When In2SbSe2 (space group R-3m) is calculated with r2SCAN+rVV10, the energy of the cheapest swap of two unlike atoms is 2.80 eV.
When MgSiP₂ (magnesium silicon phosphide) (space group Pna2₁) is calculated with r²SCAN, the energy of the cheapest swap of two unlike atoms is 1.83 eV.
We ran r²SCAN on AcAsS (space group Pnma) (elements: metals) (remark: another defect is cheaper) and found that its energy of the cheapest swap of two unlike atoms is 5.04 eV.
When Co₂GeZr (space group P6₃/mmc) is calculated with r²SCAN, the energy of the cheapest swap of two unlike atoms is 1.33 eV.